Simulation summary

Y₂MnNiO₆ (C2/m, monoclinic), V_Y⁰, 40-atom cell by r2SCAN -> total spin magnetic moment of the cell 17 μB, highest spin moment of any atom 2.799 μB
CaMgSc₄O₈ (R3m, rhombohedral), Ti_Sc (4-fold site), 1 in 16 by PBEsol -> total spin magnetic moment of the cell 0.977 μB, highest spin moment of any atom 0.486 μB
CsRbTeF₆ (P3, trigonal), Liᵢ⁰, 27-atom cell by r2SCAN+D4 -> total spin magnetic moment of the cell 1 μB, highest spin moment of any atom 0.225 μB
TeO₂ (C2/c, monoclinic), vanadium incorporated on the Te sublattice, 1 in 8 by rVV10 -> total spin magnetic moment of the cell 1 μB, highest spin moment of any atom 0.743 μB
Cu3Au-type CrPt₃, Ta_Cr, 1 in 8 by PBEsol (remark: doubtful) -> total spin magnetic moment of the cell 19.39 μB
Al₆N₅As (R3, rhombohedral), Er_Al (site 2 of 4), 1 in 12 by PBEsol -> total spin magnetic moment of the cell 3 μB, highest spin moment of any atom 2.743 μB
ordered Cd₀.₅Zn₀.₅Se₀.₅Te₀.₅ (I2₁2₁2₁, orthorhombic), Bi_Se (site 2 of 2), 1 in 8 by PBEsol (remark: doubtful) -> total spin magnetic moment of the cell 0.190 μB, highest spin moment of any atom 0.040 μB
SrPtWO₆ (P312, trigonal), Fᵢ⁰, 27-atom cell by MGGAC -> total spin magnetic moment of the cell 1.001 μB, highest spin moment of any atom 0.452 μB
CdFe₂O₄ (I4₁/amd, tetragonal), Oᵢ⁰, 28-atom cell by LDA -> total spin magnetic moment of the cell 0.015 μB, highest spin moment of any atom 3.966 μB
H2CuSeO5 (P-1), neutral F interstitial, 36-atom cell by vdW-DF-cx+U -> total spin magnetic moment of the cell 3 μB, highest spin moment of any atom 0.740 μB
YAP (YAlO₃), H_O (5-fold site), 8.33% H by r2SCAN -> total spin magnetic moment of the cell 1 μB, highest spin moment of any atom 0.120 μB
Ru₂Co₂PtAl₅ (P4mm, tetragonal), V_Al⁰ (site 2 of 5), 40-atom cell by r2SCAN (remark: doubtful) -> total spin magnetic moment of the cell 2.841 μB